Compound & Space group & Case & Theory & Remark & Result \\
\hline
Cu & Fm-3m & Zr_Cu + H_i defect complex, 108-site cell, d$_{pair}$ = 4.07 Å, 1 host neighbor in common, CN(H–Cu) = 6 & r²SCAN & - & shortest H-Cu distance 1.79 Å \\
SiH$_{4}$ on non-hydrogen-terminated diamond(100)(2×1) with symmetric dimer rows & - & coverage 0.99 per nm², reacted: split into SiH3 (on C) and H (on C), 1 Si-H bond opened & rev-vdW-DF2//r²SCAN+rVV10 & the same calculation in r2SCAN+rVV10 missed its lab check; other products may be lower & reactive adsorption energy from the gas (negative if exothermic) -3.74 eV \\
gas-phase reaction Ru(EtCp)(dmpd) + C6H5OH → Ru(OC6H5)(dmpd) + EtCpH & - & second reactant: a molecular model of a phenolic hydroxyl; surface modeled: an oxidised carbon mask, or a resist; EtCpH: 1-ethylcyclopentadiene, dmpd: 2,4-dimethylpentadienyl & transition-state theory with Eckart tunneling on ωB97M-V//ωB97X-D3(BJ) & not checked against measurements & log10 of the rate constant in cm³ molecule⁻¹ s⁻¹ (100 °C, high-pressure limit) -38.0; log10 of the rate constant in cm³ molecule⁻¹ s⁻¹ (200 °C, high-pressure limit) -33.4; log10 of the rate constant in cm³ molecule⁻¹ s⁻¹ (300 °C, high-pressure limit) -30.5; log10 of the rate constant in cm³ molecule⁻¹ s⁻¹ (400 °C, high-pressure limit) -28.4 \\
removal of one chlorine atom from an isolated SiCl$_{3}$(NiPr$_{2}$) molecule to leave SiCl$_{2}$(NiPr$_{2}$) & - & - & B2GP-PLYP-D3(BJ)//ωB97X-D3(BJ) & not checked against measurements & bond dissociation energy at 0 K 4.69 eV \\
N-covered Al(110) at a coverage of 8.9 N atoms/nm², starting from the clean surface & - & 0.90 nm² slab cell & r²SCAN+rVV10 & a rebuilt layer, which a real surface needn't reach & mean Bader charge (added N bonded to 4 Al, with at least one of those over 0.6 Å above it) -2.59 e; mean N-Al bond length (added N bonded to 4 Al, with at least one of those over 0.6 Å above it) 1.925 Å \\
4H-SiC (P63mc) with Al on 2.08% of the Si sites (1.0×10²¹ cm⁻³) & - & periodic array of neutral dopants, site beside 4 C (hexagonal), at the undoped r2SCAN lattice, site symmetry 3m, no spin-orbit coupling & r²SCAN & the same calculation in HSE06 missed its lab check; another form is close in energy, and other methods may prefer it & calculated change in the band gap (undoped host with as many holes in jellium) 0.025 eV; optical effective mass (undoped host with as many holes in jellium) 1.08 m_e; unscreened plasma energy (undoped host with as many holes in jellium) 1.13 eV \\
Si$_{3}$N$_{4}$(0001) (β phase, NH$_{2}$: 6.0 nm⁻², NH: 6.0 nm⁻²) & - & C atom (in C4H10Ga; bonded to 3 H and C; one of 2 alike) of the adsorbed product of the step N-H* + GaEt3 → N-GaEt2* + C2H6, adsorbed at a surface density of 0.67 × 10¹⁴ per cm² & r²SCAN+rVV10 & the product may have lower forms & shortest bond length C-H 1.09 Å; longest bond length C-H 1.10 Å; bond length C-C 1.53 Å; height above the adsorbate-free surface's top heavy atom 2.1 Å \\
H$_{2}$_ads + Br_ads -> HBr_ads + H_ads on t-WSi$_{2}$(112) (Si-terminated) & - & - & harmonic transition-state theory on r²SCAN+rVV10//rev-vdW-DF2 & the same calculation in rev-vdW-DF2 missed its lab check on barriers & log10 of the forward rate constant in s⁻¹ (200 °C, per site at unit coverages) -0.8; log10 of the forward rate constant in s⁻¹ (300 °C, per site at unit coverages) 0.9; log10 of the forward rate constant in s⁻¹ (400 °C, per site at unit coverages) 2.0; log10 of the backward rate constant in s⁻¹ (300 °C, per site at unit coverages) 10.4 \\
the gas-phase dissociative ionization e⁻ + AlBr3(PMe3) → AlBr3⁺ + PMe3 + 2 e⁻ & - & - & ωB97M-V//ωB97X-D3(BJ) & not checked against measurements & thermochemical threshold energy at 0 K 12.00 eV \\
MoSi2 & I4/mmm & C11b structure, in tension along [111], other stresses relaxed & r²SCAN & past the first instability in r2SCAN & transverse strain (along [1-10], at 18.8% tensile strain) -2.3 %; transverse strain (along [1-10], at 20% tensile strain) -2.2 % \\
an O vacancy with added H near the interface of amorphous HfO2 on amorphous InGaZn4O7 & - & 2.7 Å into the amorphous InGaZn4O7 from interface 1 & TASK & one site in one model; the glass itself may hold the carrier; the passivant doesn't stay bonded at the defect; includes a wider rearrangement of the stack; the same calculation in HSE06 missed its lab check & transition level above valence band of amorphous InGaZn4O7 (+3/+1) 1.92 eV \\
isolated neutral Ir–Pt diatomic system & - & lowest electronic state found, relative to the separated-atom limit & scalar-relativistic CCSD(T) & not checked against measurements; lacks spin-orbit coupling, which matters here; less sure, as one determinant describes the pair poorly & interaction energy (2 Å apart) -1.656 eV; interaction energy (2.2 Å apart) -2.986 eV \\
non-crystalline In–Ga–Zn oxide with [In]:[Ga]:[Zn] = 2:2:1 & - & O atom (of a hydroxyl; neighbours Ga at 1.83 Å (which has 4 O), In at 2.18 Å (5 O); H at 0.986 Å; 0.99 Å from the defect) at interstitial H (charge +1; as a hydroxyl; nearest metals Ga at 2.3 Å, Ga at 2.5 Å, Zn at 2.6 Å, In at 2.7 Å and Zn at 3.2 Å) & LAK on r²SCAN geometries & such values missed their lab check; a learned potential made the glass & quadrupole coupling C_Q of ¹⁷O 5.85 MHz; field-gradient asymmetry η 0.88 \\
amorphous In-Ga-Zn oxide (In:Ga:Zn = 3:1:2) & - & Zn atom (bonded to 5 O at 1.93 to 2.26 Å), defect-free, quenched sample 6 & LAK on r²SCAN geometries & such values missed their lab check; a learned potential made the glass & quadrupole coupling C_Q of ⁶⁷Zn 14.5 MHz \\
4H-SiC & - & Ti at the C position, 2b site, CN = 4 (Si), d$_{avg}$ = 1.88 Å & HSE06 & - & distance from the Ti atom to its nearest neighbour, C (charge +3) 2.11 Å; displacement of the Ti atom from the lattice site (charge +3) 1.64 Å; distance from the Ti atom to its nearest neighbour, C (charge +2) 2.12 Å; displacement of the Ti atom from the lattice site (charge +2) 1.56 Å; distance from the Ti atom to its nearest neighbour, C (charge +1) 2.18 Å; displacement of the Ti atom from the lattice site (charge +1) 1.47 Å \\
gaseous GaH(OiPr)⁻ & - & singlet, anion of: hydrido(isopropoxo)gallium & ωB97X-D3(BJ) & - & Hirshfeld charge on the Ga atom -0.22 e; Hirshfeld charge on the lone H on the central Ga -0.26 e; Hirshfeld charge on the isopropoxo ligand -0.51 e \\
(2×1)-reconstructed Si$_{0.5}$Ge$_{0.5}$(100) surface with each dimer atom terminated by one hydrogen atom & - & etch step (*GeH)(*Si)2Si(OH) + H2O(g) → (*Si)2Si(OH)2 + *GeH2 (H2O breaking the Si-Ge dimer bond), reactant geometry at Si: r(Si–O) = 1.66, r(Si–Si) = 2.35 and 2.36, r(Si–Ge) = 2.47 Å, scissile bond 2.47 Å, A$_{cell}$ = 1.22 nm² & HSE06-D3(BJ)//r²SCAN+rVV10 & not checked against measurements; one random arrangement of the alloy & adsorption energy before reaction (negative if bound) -0.42 eV; reaction energy (from the separated reactants to the product) -0.89 eV \\
Ag on the Ni site at the Σ3 (112)[1-10] symmetric tilt grain boundary of CsCl-type NiAl & - & solute coverage of 2.49 nm⁻² & LAK + Landauer transport & the same calculation in r2SCAN missed its lab check on pure metals' clean boundaries; may not be converged & specific resistance added to the clean boundary's 0.010 fΩ m²; specific resistance 0.316 fΩ m²; mean electron reflection probability 24.9 %; Landauer conductance per area 0.7857 ×10¹⁵ S/m² \\
H* + TaHI$_{4}$* → H$_{2}$* + TaI$_{4}$* on Al-terminated Al$_{3}$Ta(110) & - & - & rev-vdW-DF2 & this method puts whole depositions too far uphill & reaction energy (each species adsorbed separately) 0.00 eV \\
amorphous indium zinc oxide with an atomic In:Zn ratio of 1:2 & - & In atom (bonded to 5 O and 1 H; to 6 O without the defect; 2.21 Å from the defect) at an O vacancy holding two H (charge +2; as one H on metal and a hydroxyl; the missing O was bonded to 2 In and 2 Zn; nearest metals Zn at 1.9 Å, In at 2.0 Å, In at 2.3 Å, Zn at 3.0 Å and Zn at 3.5 Å) & r²SCAN & such values missed their lab check, which had only other elements; a learned potential made the glass & quadrupole coupling C_Q of ¹¹⁵In 129 MHz; field-gradient asymmetry η 0.49 \\
gas-phase reaction Ir(Me-amd)(cod) → Ir(Me-amd) + cod & - & Me-amd: N,N'-dimethylacetamidinato, cod: 1,5-cyclooctadiene & ωB97M-V//PBE0-D3(BJ) & not checked against measurements & bond dissociation enthalpy at 298 K 466.3 kJ/mol; Gibbs energy of reaction at 298 K and 1 bar 402 kJ/mol; Gibbs energy of reaction at 500 K and 1 bar 357 kJ/mol; Gibbs energy of reaction at 700 K and 1 bar 312 kJ/mol \\
antiparallel bilayer of H-MoTe2 in AbA CbC stacking & - & registry given bottom first, anions in caps & LDA & not checked against measurements & energy relative to AbA BaB stacking 61.70 meV per unit cell; interlayer spacing between the facing atomic planes 3.550 Å; interlayer shear mode of rigid layers 9.2 cm-1; interlayer breathing mode of rigid layers 20.5 cm-1 \\
conversion of adsorbed CH$_{2}$C(CH$_{2}$)CHO and adsorbed oxygen into adsorbed CH$_{2}$C(CH$_{2}$)CO and adsorbed OH on Ru(10-11) & - & - & harmonic transition-state theory on RPBE//rev-vdW-DF2 & - & log10 of the forward rate constant in s⁻¹ (200 °C, per site at unit coverages) -0.2; log10 of the forward rate constant in s⁻¹ (300 °C, per site at unit coverages) 2.2; log10 of the forward rate constant in s⁻¹ (400 °C, per site at unit coverages) 3.9; log10 of the backward rate constant in s⁻¹ (300 °C, per site at unit coverages) 5.9 \\
Ga$_{2}$O$_{3}$ in the amorphous state & - & O atom (neighbours Ga at 1.85 Å (which has 4 O), Ga at 1.86 Å (4 O), Ga at 1.91 Å (3 O); 2.91 Å from the defect) at an O vacancy holding one H (charge 0; as H on metal; the missing O was bonded to 3 Ga; nearest metals Ga at 1.8 Å, Ga at 2.0 Å, Ga at 2.2 Å, Ga at 3.2 Å and Ga at 3.3 Å) & LAK on r²SCAN geometries & not checked against measurements; a learned potential made the glass; this form is never the stable one in HSE06 & isotropic ¹⁷O hyperfine coupling -95.0 MHz; principal ¹⁷O hyperfine value (smallest in size) -87.0 MHz; principal ¹⁷O hyperfine value (middle in size) -88.0 MHz; principal ¹⁷O hyperfine value (largest in size) -111 MHz \\